## Cu [Fm-3m], solute Pt on the (111) surface, unreconstructed, with the B step (close-packed, with a triangular microfacet), on the vicinal (332) surface with terraces 11.7 Å wide, one Pt per 7.6 Å of step, with Pt in place of a top-layer Cu atom at the step's foot
GGA-PBEsol results
vertical position with respect to the bulk-terminated step edge (positive upward): -2.00 Å
signed horizontal distance from the ideal, unrelaxed step edge (downhill positive): 0.81 Å
minimum Pt-Cu distance: 2.51 Å